DFT results

HISS gives the Zr$_{\mathrm{Si}}$–Vac$_{\mathrm{O}}$ center in quartz (SiO$_{2}$) in P3$_{2}$21 (spin state with total moment 0 μB for defect charge 0 and 1 μB for defect charge -1) (remark: such values missed their lab check) an emission FWHM at 0 K for hole capture in charge state -1 of 0.62 eV.